rutile TiO2 (gap: HSE06, wavelength: 589, thickness: 500) was studied in r2SCAN+rVV10 with independent particles and HSE06's gap, where absorption reaches 1 per μm, where its absorption onset (α = 1 μm⁻¹) equals 3.90 eV.
Within r2SCAN+rVV10 with independent particles and HSE06's gap, where absorption reaches 1 per μm, MgHgO2 (R-3m) (remark: by direct transitions alone, 0.72 eV above the indirect gap) is found to have an absorption onset (α = 1 μm⁻¹) of 3.87 eV.
Within r2SCAN with independent particles and HSE06's gap, where absorption reaches 1 per μm, AlSnSbO6 (P312) (gap: HSE06, wavelength: 589, thickness: 500) is found to have an absorption onset (α = 1 μm⁻¹) of 3.65 eV.
Within r2SCAN with independent particles and r2SCAN's gap, where absorption reaches 1 per μm, trigonal BaCdAsH (P3m1, no. 156) is found to have an absorption onset (α = 1 μm⁻¹) of 1.39 eV.